First-principles data

With PBE0-D3(BJ)//ωB97X-D3(BJ), we obtain for gaseous SiCl2Br (name: bromodichlorosilyl radical) (remark: not checked against measurements) a vertical IE of 9.02 eV, an E(neutral) − E(anion) with both at the neutral equilibrium geometry of 1.90 eV, an EA_ad of 2.87 eV and a vertical electron detachment energy of the anion of 3.65 eV.